{"formula": "amorphous SiO₂ surface with an OH density of 4.1 nm⁻²", "case": "bis(cyclopentadienyl)nickel adsorbed on a full inhibitor layer of (dimethylamino)trimethylsilane (bound by SiMe3(NMe2) + H* → SiC3H9* + C2H7N; 2.8 per nm²), less one molecule per cell,, 1.45 nm² cell", "xc": "r2SCAN+rVV10", "remark": "one patch of a glass that a learned potential made; the slab has a lower form", "closest C···H contact, C of the molecule to H of an inhibitor [angstrom]": 2.62, "z-position of the precursor Ni relative to the top heavy atom of the undisturbed layer [angstrom]": 1.0, "net Bader charge on the adsorbed molecule [e]": 0.02}
{"formula": "amorphous HfO₂ surface with an OH density of 6.7 nm⁻²", "case": "reaction HfCl4 → HfCl3* + Cl* at a full inhibitor layer of imidazole (bound by imidazole + OH* → C3H3N2* + H2O; 3.3 per nm²), 1.19 nm² cell", "xc": "optB88-vdW//r2SCAN+rVV10", "remark": "not checked against measurements; from a constrained structure, not a true saddle; one patch of a glass that a learned potential made", "energy of the transition state with respect to the separated reactants [eV]": -1.45, "activation barrier relative to the adsorbed state [eV]": 0.75, "ΔETS = ETS(with inhibitor) − ETS(without inhibitor), best site on each surface [eV]": 0.55}
{"formula": "bare Cu(111) surface", "case": "reaction Hf(NMe2)4 → Hf(NMe2)3* + NMe2* (Hf(NMe2)4 = tetrakis(dimethylamido)hafnium) at a full inhibitor layer of butanoic acid (bound by nPrCOOH → C4H7O2* + ½ H2; 6.1 per nm²), 1.48 nm² cell, gas at 10 Pa", "xc": "transition-state theory on optB88-vdW//r2SCAN+rVV10", "remark": "not checked against measurements; a lower path may exist; a structure isn't fully relaxed; from a constrained structure, not a true saddle; the inhibitors move aside, over an unknown barrier; with estimated vibrations", "log10 of the rate constant from the adsorbed state in s⁻¹ at 250 °C": -50.1}
{"formula": "bare Ru(0001) surface", "case": "reaction C5H9O2* + H2O → tBuCOOH + OH* at a full inhibitor layer of pivalic acid (bound by tBuCOOH → C5H9O2* + ½ H2; 3.8 per nm²), 1.57 nm² cell, gas at 10 Pa", "xc": "transition-state theory on rev-vdW-DF2//r2SCAN+rVV10", "remark": "r2SCAN+rVV10 missed its lab check on layers' densities and losses; with estimated vibrations", "Arrhenius activation energy at 250 °C, relative to the adsorbed state [eV]": 0.69, "log10 of the rate constant from the adsorbed state in s⁻¹ at 250 °C": 6.2, "activation energy from the local Arrhenius slope for gaseous product desorption at 250 °C [eV]": 0.81, "log10 of the rate coefficient for desorption of the gaseous product in s⁻¹ at 250 °C": 11.7, "log10 of the reaction probability at 250 °C": -5.2}
{"formula": "bare TiN(100) surface", "case": "dicarbonyl(cyclopentadienyl)(ethyl)ruthenium adsorbed on a full inhibitor layer of acetylacetone (enol) (bound by Hacac → C5H7O2* + ½ H2; 3.4 per nm²), less one molecule per cell,, 1.78 nm² cell", "xc": "optB88-vdW//r2SCAN+rVV10", "remark": "not checked against measurements; its electronic state is in doubt", "adsorption energy for molecular (undissociated) adsorption, negative if favorable [eV]": -0.60}
{"formula": "bare Mo(110) surface", "case": "reaction MoCl5 → MoCl4* + Cl* at a full inhibitor layer of hexanethiol (bound by HexSH → C6H13S* + ½ H2; 5.9 per nm²), 1.54 nm² cell, gas at 10 Pa", "xc": "transition-state theory on rev-vdW-DF2//r2SCAN+rVV10", "remark": "not checked against measurements; each molecule is taken to wait as the bound ion; from a constrained structure, not a true saddle; the adsorbed precursor is ionized, so this holds only at about one per cell; the inhibitors move aside, over an unknown barrier; the top may be a constrained point on the way into the layer; with estimated vibrations", "log10 of the rate constant from the adsorbed state in s⁻¹ at 400 °C": -8.8}
{"formula": "Si(100)-(2×1), with one NH2 and one H on each dimer, and every NH2 on the same side of the row", "case": "bis(ethylcyclopentadienyl)ruthenium adsorbed on a full inhibitor layer of butanethiol (bound by BuSH + NH2* → C4H9S* + NH3; 3.4 per nm²), less one molecule per cell,, 1.18 nm² cell", "xc": "optB88-vdW//r2SCAN+rVV10", "remark": "not checked against measurements; crowded by its periodic images", "adsorption energy for molecular (undissociated) adsorption, negative if favorable [eV]": -1.45}
{"formula": "bare W(110) surface", "case": "reaction [C4H11O3P]* + Mo(cht)(CO)3 → [C4H11O3P]Mo(cht)(CO)2* + CO (Mo(cht)(CO)3 = tricarbonyl(cycloheptatriene)molybdenum) at a full inhibitor layer of butylphosphonic acid (bound by BuPO3H2 → PC4H10O3* + ½ H2; 5.4 per nm²), 1.48 nm² cell, gas at 10 Pa", "xc": "transition-state theory on r2SCAN+rVV10", "remark": "not checked against measurements; from a constrained structure, not a true saddle; with estimated vibrations", "Arrhenius activation energy at 250 °C, relative to the adsorbed state [eV]": 5.99, "log10 of the rate constant from the adsorbed state in s⁻¹ at 250 °C": -48.3, "log10 of the reaction probability at 250 °C": -60.9}
{"formula": "La₂O₃(0001) (hexagonal, hydroxylated, 10.0 OH/nm²)", "case": "reaction O-H* + HfCp(NMe2)3 → O-Hf(C5H5)(NMe2)2* + HNMe2 (HfCp(NMe2)3 = (cyclopentadienyl)tris(dimethylamido)hafnium), 1.20 nm² cell, gas at 10 Pa", "xc": "transition-state theory on rev-vdW-DF2//r2SCAN+rVV10", "remark": "this method missed its lab check on sticking probabilities; includes a rearrangement of the surface; the slab has a lower form; the surface has many forms, and lower ones may exist", "base-10 logarithm of the per-site net rate in s⁻¹ at 150 °C, assuming no competing reactions": 3.4, "base-10 logarithm of the per-site net rate in s⁻¹ at 250 °C, assuming no competing reactions": 1.7, "base-10 logarithm of the per-site net rate in s⁻¹ at 350 °C, assuming no competing reactions": 0.6, "base-10 logarithm of the per-site net rate in s⁻¹ at 450 °C, assuming no competing reactions": -0.3}